First-principles data

When CaLaGaSi (Amm2) is calculated with PET-MAD-S 1.6 (machine-learned potential), the lowest optical phonon frequency at Γ (imaginary shown as negative) is 97.10 cm^-1.
We ran DFT-PBEsol on AgGa4AlTe8 (P-42m) and found that its calculated bandgap energy is 0.24 eV.
We ran DFT-HSE06 on ZrGeSb (No. 129) and found that its lowest optical phonon frequency at Γ (imaginary shown as negative) is 101.6 cm^-1.
When Rb2Cd2F4BrCl (No. 107) is calculated with PET-MAD-S 1.6 (machine-learned potential), the mean atomic volume is 23.6 Å³ per atom.
We ran DFT (LDA) on Ag2BiGaS4 (I-4) (remark: doubtful) and found that its conduction-band effective mass is 0.64 m₀.
We ran DFT-HSE06 on Ti2W (No. 139) ((001) plane strained biaxially by -1.5%) and found that its mean atomic volume is 16.5 Å³ per atom.
We ran r2SCAN+rVV10 on Y4GeO8 (C2/m) and found that its mean atomic volume is 13.9 Å³ per atom.
When CaAl2O4 (No. 11) ((001) plane strained biaxially by -1.6%) is calculated with SevenNet-0 (machine-learned potential) (remark: without LO-TO splitting), the maximum zone-center phonon frequency (no LO-TO splitting) is 739 cm^-1.
We ran DFT-PBEsol on PdAuAgIn (No. 119) ((100) plane strained biaxially by -2.4%) and found that its lowest optical phonon frequency at Γ (imaginary shown as negative) is 98.67 cm^-1.
When wurtzite SiGe (P63mc) is calculated with rSCAN, the calculated bandgap energy is 0.66 eV. As measured, Si0.5Ge0.5 (alloy, amorphous) has an optical gap of 1.45 eV (film, hydrogenated a-Si,Ge:H, about 50 at.% Ge, glow discharge, Tauc plot).
When SrAuSn (No. 194) is calculated with MACE-MPA-0 (machine-learned potential), the bulk modulus B_0 is 39 GPa.
We ran optB86b-vdW on MnIn (P6/mmm) and found that its density of states within about 0.2 eV of the Fermi energy is 1.224 states/eV per atom, its spin polarization around the Fermi energy is -56.56 % and its maximum site-projected spin moment is 3.106 μ_B.